- Ir(acac)2 + H → Ir(acac) + H(acac) (all species adsorbed on Ir(111)), Hacac: acetylacetone (enol), acac: acetylacetonate: harmonic transition-state theory on rev-vdW-DF2 (remark: this method missed its lab check on barriers; the saddle is only one stage's, and another may be higher; the barrier may be too low, as DFT didn't follow the whole path; DFT didn't follow the whole path) log10 of the forward rate constant in s⁻¹ (200 °C, per site at unit coverages) 2.4, log10 of the forward rate constant in s⁻¹ (300 °C, per site at unit coverages) 4.3, log10 of the forward rate constant in s⁻¹ (400 °C, per site at unit coverages) 5.5, log10 of the backward rate constant in s⁻¹ (300 °C, per site at unit coverages) 4.1
- non-crystalline InGaZnO4, O atom (neighbours Ga at 1.89 Å (which has 4 O), Zn at 2.04 Å (4 O), In at 2.19 Å (5 O), In at 2.36 Å (6 O)), defect-free, quenched sample 1, 1 eV broadening, energy scale calibrated to ZnO's measured peak: r2SCAN with half a core hole (remark: such values missed their lab check; a learned potential made the glass) onset of the O K-edge absorption (where the cross-section reaches 0.25 Mb) 531.99 eV, centroid of the O K-edge absorption (over 528 to 548 eV) 538.57 eV, peak energy of the O K-edge absorption (1st of 4 peaks) 534.0 eV, peak energy of the O K-edge absorption (2nd of 4 peaks) 536.4 eV, peak energy of the O K-edge absorption (3rd of 4 peaks) 538.6 eV, peak energy of the O K-edge absorption (4th of 4 peaks) 544.4 eV
- Ti(N(CH3)2)2 adsorbed on Al-terminated Al3Ti(110): rev-vdW-DF2 (remark: this method missed its lab check) formation energy (against Ti(s), CH4(g), NH3(g) and H2(g)) 1.30 eV
- cristobalite-like germanium diselenide (I-42d, no. 122), Ga_Ge: hybrid DFT (HSE06) distance from the Ga atom to its nearest neighbour, Se (charge +1) 2.30 Å, displacement of the Ga atom from the lattice site (charge +1) 0.81 Å, distance from the Ga atom to its nearest neighbour, Se (charge -1) 2.40 Å, displacement of the Ga atom from the lattice site (charge -1) 0.01 Å
- polar orthorhombic (Pca21) Hf0.5Zr0.5O2 with Dy on 6.25% of the cation sites and compensating vacancies on 1.56% of the O sites, stress-free, one quasi-random Hf15Zr15Dy2O63 cell, uniform polarization reversal with oxygen crossing the cation planes, through Pbcm: r2SCAN+rVV10 (remark: this method missed its lab check; real films switch at far lower fields) intrinsic coercive field from the path's steepest slope (forward) 17.2 MV/cm, intrinsic coercive field from the path's steepest slope (backward) 16.0 MV/cm
- β-ZrF4(100) with one added ZrF4 unit, reaction ZrCl* + F* + SiCl4(g) → ZrCl2* + SiFCl3(g) at the added Zr atom (originally bonded to 6 F), 1.54 nm² cell: r2SCAN+rVV10 (remark: not checked against measurements) reaction energy of the ligand's uptake -0.26 eV
- polar orthorhombic (Pca21) Hf0.25Zr0.75O2 with Gd on 12.5% of the cation sites and compensating vacancies on 3.12% of the O sites, stress-free, one quasi-random Zr21Hf7Gd4O62 cell, single domain, axis 1 the long one and 3 along the polarization as counted from fluorite: DFT (PBEsol) (remark: not checked against measurements; the polar phase is strongly distorted; a more distorted form of the stress-free polar phase is lower; linear only in small strains) elastic constant C11 303 GPa, elastic constant C22 371 GPa, elastic constant C33 362 GPa, elastic constant C23 124 GPa, elastic constant C13 90 GPa, elastic constant C12 108 GPa
- the second transition state in the aqueous cleavage of the Si-C bond of SiF3-CH3 (a cluster model of a low-k organosilicate) by F⁻, 4 further explicit waters, etchant at 1 mol/L, associative path; at this point: Si-O forms: B3LYP-D4/C-PCM Si-C distance (bond to the leaving group) 1.866 Å, magnitude of the imaginary frequency 42 cm-1, Si-O distance (forming bond) 2.672 Å, angle between the forming bond and the bond to the leaving group 178 degrees
- dirhodium phosphide (Fm-3m, no. 225): RPBE//rev-vdW-DF2 (remark: not checked against measurements) harmonic enthalpy of formation at 298 K (from solid Rh and black phosphorus) -0.757 eV/atom
- w-CoO(0001) with a bridging OH density of 5.7 × 10¹⁴ cm⁻² (Co native oxide model), reaction C5H7O2* + H2O → Hacac + OH* at a full inhibitor layer of acetylacetone (enol) (bound by Hacac + OH* → C5H7O2* + H2O; 2.8 per nm²), 1.40 nm² cell: r2SCAN+rVV10 (remark: this method missed its lab check on layers' densities and losses; a higher saddle may lie on the way; a lower path may exist; includes a rearrangement of the surface; the saddle may be that of another motion) activation barrier (from the adsorbed state) 1.60 eV
- free pair of neutral iron and nickel atoms, lowest electronic state found, relative to the separate atoms: scalar-relativistic Hartree-Fock (remark: not checked against measurements) interaction energy (1.2 Å apart) 33.18 eV, interaction energy (1.3 Å apart) 22.87 eV, interaction energy (1.4 Å apart) 15.94 eV, interaction energy (1.5 Å apart) 11.30 eV, interaction energy (1.6 Å apart) 8.277 eV, interaction energy (1.8 Å apart) 4.568 eV
- C solute occupying an interstice in the Σ9 (114)/[1-10] symmetric tilt GB of bcc W, one C atom per 0.21 nm² of boundary, pulled along its normal at 0 K with the lateral lattice held, 34-site bicrystal 4.5 Å across at its narrowest with boundaries 13 Å apart: DFT (PBEsol) (remark: not checked against measurements; usually a few % past an instability) ideal tensile strength (the highest normal stress) 42.8 GPa